r2SCAN on r2SCAN+rVV10 geometries run on clean (110) surface of RuAl, Cl atom (in Cl3MoO; bonded to Mo) of reacted MoOCl4 (split into Cl3MoO (on Al and Ru) and Cl (on Al and Ru)), θ = 1.00 nm⁻² (remark: other products may be lower) finished: Bader atomic charge q(Cl) in the electronic ground state = -0.53 e, final-state Bader charge of Cl, including the core-hole charge = 0.03 e, extra electrons in the adsorbate's Bader volumes with the core hole relative to the ground state (overestimate of charge transfer) = 0.81
r2SCAN on r2SCAN+rVV10 geometries run on clean (0001) surface of ruthenium, Cl atom (bonded to Al, and to Ru of the surface; one of 2 alike) of intact adsorbed AlCl3, θ = 0.99 nm⁻² (remark: at best metastable, as a reacted form is lower) finished: Bader atomic charge q(Cl) in the electronic ground state = -0.68 e, final-state Bader charge of Cl, including the core-hole charge = -0.09 e, extra electrons in the adsorbate's Bader volumes with the core hole relative to the ground state (overestimate of charge transfer) = 0.56